Simulation summary

oxygen at the (10-11)[1-210] symmetric tilt grain boundary in hcp titanium, areal solute density 1/0.78 nm⁻² by DFT (r2SCAN) (remark: not checked against measurements; the host has moments that may be an artifact) -> free-surface segregation energy from an interstitial site in bulk Ti (negative if bound), solute left where the cleavage finds it -0.14 eV